DFT results

Task: estimate the DFT-PBE result for Cs2GeCl3I3 in R3m.
Answer: volume 41 Å³ per atom

Task: estimate the PET-OMAD-S+D3(BJ) (machine-learned potential) result for ScGa2AlN4 in Pm.
Answer: volume 12 Å³ per atom

Q: What does DFT-PBE give for an isolated sheet of GeSe (uniaxial strain εyy = +1.6%, y in-plane and ⊥ shortest lattice vector) (remark: doubtful: the k-points may have missed a band edge, or a crossing of bands)?
A: The mean electron effective mass is 0.34 electron masses.

Task: estimate the GFN1-xTB (tight binding) result for TaNb3Se6 in Pm (-1% biaxial strain in the (001) plane).
Answer: density of states within about 0.2 eV of the Fermi level 0.806 states/eV per atom, energy relative to the unstrained cell 0.779 meV/atom and mean in-plane stress, positive in tension -1.007 GPa

Task: estimate the rSCAN result for Sr2PbSnO6 in Fm-3m.
Answer: calculated band gap 0.5 eV

Q: What does DFT-PBE give for ZnSiN2 in P3m1 (at a pressure of 1.5 GPa) (remark: without LO-TO splitting)?
A: The highest zone-center phonon frequency is 994 cm⁻¹.

Task: estimate the DFT-PBEsol result for BaSrSnTiO6 in F-43m (at a pressure of 5 GPa).
Answer: lowest optical phonon at the zone centre (negative if imaginary) -81.42 cm⁻¹ and mean electronic relative permittivity 5.075

Task: estimate the DFT-PBE result for V3MnAs2 in Pm.
Answer: formation energy -0.3 eV per atom

Q: What does PET-OMat-S (machine-learned potential) give for CdZnS2 in P3m1?
A: The lowest optical phonon at the zone centre (negative if imaginary) is 55.57 cm⁻¹.

Task: estimate the DFT-PBEsol result for ZnGeSi2O7 in C2.
Answer: mean electron effective mass 0.38 electron masses

Q: What does LAK give for Fe2ZrSi2 in I4/mmm?
A: The density of states within about 0.2 eV of the Fermi level is 0.525 states/eV per atom.

Q: What does PET-OMat-S (machine-learned potential) give for Ti4Si3Ge in Pmmm (remark: without LO-TO splitting)?
A: The highest zone-center phonon frequency is 366 cm⁻¹.

Task: estimate the SevenNet-l3i5 (machine-learned potential) result for MnPt2Pd9 in P-3m1.
Answer: formation energy -0.1 eV per atom

Q: What does DFT-PBEsol give for an isolated sheet of TaMoSe3Te (in-plane εxx = εyy = +1%)?
A: The density of states within about 0.2 eV of the Fermi level is 0.609 states/eV per atom, the energy relative to the unstrained cell is 1.994 meV/atom and the mean in-plane stress, positive in tension is 1.106 N/m.

Q: What does GLLB-SC give for CdZnMo2O8 in P2?
A: The calculated smallest direct gap is 4.003 eV.

Q: What does GLLB-SC give for CaAl2HfO6 in Imm2?
A: The calculated band gap is 7.1 eV.

Q: What does DFT-HSE06 give for NiVSbO6 in Cc (remark: not the ground state)?
A: The largest spin moment on one atom is 1.671 μB.

Q: What does DFT-r2SCAN give for La2Y2Lu2O9 in P3m1 (uniaxial [0001] strain of +1.2%)?
A: The mean electron effective mass is 1.92 electron masses.

Task: estimate the PBE0@PBE result for Cd4S2TeSe in P1.
Answer: calculated band gap 2.0 eV

Task: estimate the revPBE+D3(BJ) result for Al2GaNP2 in P3m1 (at a pressure of 4.5 GPa).
Answer: volume 16 Å³ per atom

Task: estimate the DFT-PBE result for Sc2InN3 in C2/m (+2.4% biaxial strain in (001), no Poisson relaxation).
Answer: calculated band gap 1.0 eV

Q: What does rigid-ion Morse (force field) give for ZrSi2O6 in C222 (uniaxial [100] strain of +2%)?
A: The energy relative to the unstrained cell is 2.026 meV/atom and the uniaxial stress, positive in tension is 1.851 GPa.

Q: What does DFT-PBEsol give for Ru4GeSi in P-6m2 (fixed Ni4GeSi cell)?
A: The density of states within about 0.2 eV of the Fermi level is 1.045 states/eV per atom.

Task: estimate the DFT-PBE result for TaWMoP3 in P-6m2 (P-6m2 order with 0% unlike pairs) (remark: doubtful: it includes the strain energy of another functional's geometry).
Answer: energy relative to the P3m1 order -10.95 meV/atom

Task: estimate the LAK result for HgZnTe2 in R3m (strained +3% in shear between [1-100] and [0001]).
Answer: calculated smallest direct gap 0.313 eV

Task: estimate the DFT-PBE result for a sheet of CuO.
Answer: work function 5.0 eV

Q: What does DFT-PBE give for Pb3ZrTi2O9 in Cmmm (at a pressure of 2 GPa) (remark: doubtful)?
A: The hole mass (harmonic mean over directions) is 0.482 m_e.

Q: What does vdW-DF-cx give for TaMo3S7Te in Cm?
A: The density of states within about 0.4 eV of the Fermi level is 0.262 states/eV per atom.

Q: What does DFT-PBE give for Y2ScAlO6 in P4/mmm (on the lattice of La2ScAlO6)?
A: The mean electron effective mass is 0.53 electron masses.

Q: What does DFT-PBE give for Ti6CN5 in C2/m?
A: The shortest distance from N to its first shell of neighbours is 2.123 Å and the longest distance from N to its first shell of neighbours is 2.158 Å.

Q: What does DFT-PBE give for cubic RbMgF3?
A: The lowest optical phonon at the zone centre (negative if imaginary) is 137.0 cm⁻¹, the mean electronic relative permittivity is 2.186, the long-wavelength refractive index (mean over directions) is 1.479 and the birefringence (extraordinary less ordinary index) is 0.000.

Task: estimate the PBE+D3(BJ) result for InGaSe2 in R3m.
Answer: elastic constant C13 12.61 GPa, elastic constant C33 36.63 GPa and elastic constant C44 11.50 GPa